formula	symmetry	case	method	result
B2 Cu1 O5 Ra1	C2, #5	neutral Cu interstitial, 27-atom cell	PBEsol+SOC	maximum site-projected spin moment 0.548 Bohr magnetons; maximum absolute m_orb over all atomic sites 0.040 Bohr magnetons
Rb2LiAlF6	P-3m1	In substituting for Al, 1 in 6	r2SCAN meta-GGA	substitutional energy 4.97 eV
Ga2 Ge1 S1	I4̄2d, #122	(110)-oriented surface, 11.9 Å film	PBEsol+D3	IP 4.84 eV
magnesium pyrovanadate	C2/m, #12	(110)-oriented surface, 10.1 Å film	HSE06 hybrid DFT	calculated direct gap E_g,dir 4.635 eV